{"formula": "a-Ga2O3", "case": "O atom (neighbours Ga at 1.75 Å (which has 3 O), Ga at 1.81 Å (4 O); 2.66 Å from the defect) at an O vacancy (charge +2; the missing O was bonded to 3 Ga; nearest metals Ga at 2.4 Å, Ga at 2.5 Å, Ga at 2.7 Å, Ga at 3.1 Å and Ga at 3.7 Å), 1 eV line broadening, absolute energy scale set by the measured peak of ZnO", "xc": "r²SCAN with a full core hole", "remark": "not checked against measurements; a learned potential made the glass; includes a lasting rearrangement of the glass", "cross section at the 1st of 4 maxima in the O K-edge NEXAFS spectrum [Mb]": 0.52, "σ_peak (O K-edge, 2nd of 4 peaks) [Mb]": 0.70, "oxygen K-edge X-ray absorption cross section at peak 3 of 4 [Mb]": 1.01, "absolute height of the 4th of 4 oxygen K-edge XAS peaks [Mb]": 0.63}
{"formula": "amorphous In-Zn-O with In:Zn = 1:5", "case": "O atom (neighbours Zn at 1.96 Å (which has 4 O), Zn at 2.08 Å (4 O), Zn at 2.08 Å (4 O), In at 2.09 Å (5 O)), sample from quench run 6, no defects, structurally rearranged to lower energy, line broadening of 1 eV, absolute energy scale set by the measured peak of ZnO", "xc": "r²SCAN with half a core hole", "remark": "not checked against measurements; a learned potential made the glass", "cross section at the 1st of 2 maxima in the O K-edge NEXAFS spectrum [Mb]": 0.76, "σ_peak (O K-edge, 2nd of 2 peaks) [Mb]": 1.22}
{"formula": "a-InGaZnO (In:Ga:Zn = 2:1:2)", "case": "O atom (neighbours Ga at 1.87 Å (which has 4 O), In at 2.06 Å (4 O), In at 2.09 Å (5 O)), pristine structure from quench run 7, 1 eV line broadening, absolute energy scale set by the measured peak of ZnO", "xc": "r²SCAN with a full core hole", "remark": "not checked against measurements; a learned potential made the glass", "cross section at the 1st of 3 maxima in the O K-edge NEXAFS spectrum [Mb]": 0.78, "σ_peak (O K-edge, 2nd of 3 peaks) [Mb]": 0.74, "oxygen K-edge X-ray absorption cross section at peak 3 of 3 [Mb]": 0.94}
{"formula": "a-InGaZnO (In:Ga:Zn = 5:1:6)", "case": "O atom (neighbours Ga at 1.82 Å (which has 5 O), Zn at 1.94 Å (4 O), In at 2.10 Å (6 O)), pristine structure from quench run 6, 1 eV line broadening, absolute energy scale set by the measured peak of ZnO", "xc": "r²SCAN with a full core hole", "remark": "not checked against measurements; a learned potential made the glass", "cross section at the 1st of 2 maxima in the O K-edge NEXAFS spectrum [Mb]": 1.03, "σ_peak (O K-edge, 2nd of 2 peaks) [Mb]": 0.70}
{"formula": "amorphous In-Ga-O with In:Ga = 1:2", "case": "mean spectrum of 8 random O atoms, pristine structure from quench run 8, 1 eV line broadening, absolute energy scale set by the measured peak of ZnO", "xc": "r²SCAN with a full core hole", "remark": "not checked against measurements; a learned potential made the glass", "cross section at the 1st of 2 maxima in the O K-edge NEXAFS spectrum [Mb]": 1.14, "σ_peak (O K-edge, 2nd of 2 peaks) [Mb]": 0.89}
{"formula": "amorphous Ga-Zn-O with Ga:Zn = 1:1", "case": "O atom (neighbours Ga at 1.83 Å (which has 4 O), Zn at 1.91 Å (4 O), Zn at 1.94 Å (3 O); 3.03 Å from the defect) at an O vacancy (charge 0; the missing O was bonded to 1 Ga and 2 Zn; nearest metals Ga at 1.5 Å, Zn at 1.6 Å, Zn at 1.8 Å, Zn at 2.9 Å and Zn at 3.8 Å), 1 eV line broadening, absolute energy scale set by the measured peak of ZnO", "xc": "r²SCAN with half a core hole", "remark": "not checked against measurements; a learned potential made the glass", "cross section at the 1st of 2 maxima in the O K-edge NEXAFS spectrum [Mb]": 1.02, "σ_peak (O K-edge, 2nd of 2 peaks) [Mb]": 0.87}
{"formula": "a-InGaZnO (In:Ga:Zn = 2:1:3)", "case": "mean spectrum of 8 random O atoms, pristine structure from quench run 4, 1 eV line broadening, absolute energy scale set by the measured peak of ZnO", "xc": "r²SCAN with half a core hole", "remark": "not checked against measurements; a learned potential made the glass", "cross section at the 1st of 3 maxima in the O K-edge NEXAFS spectrum [Mb]": 0.89, "σ_peak (O K-edge, 2nd of 3 peaks) [Mb]": 0.81, "oxygen K-edge X-ray absorption cross section at peak 3 of 3 [Mb]": 0.98}
{"formula": "amorphous In-Zn-O with In:Zn = 1:3", "case": "O atom (of a hydroxyl; neighbours Zn at 1.94 Å (which has 4 O), In at 2.07 Å (6 O); H at 1.001 Å; 1.0 Å from the defect) at interstitial H (charge +1; as a hydroxyl; nearest metals Zn at 2.4 Å, Zn at 2.5 Å, In at 2.6 Å, In at 2.9 Å and Zn at 2.9 Å), 1 eV line broadening, absolute energy scale set by the measured peak of ZnO", "xc": "r²SCAN with half a core hole", "remark": "not checked against measurements; a learned potential made the glass; includes a lasting rearrangement of the glass", "maximum cross section σ_max of the sole O K-edge absorption peak [Mb]": 1.34}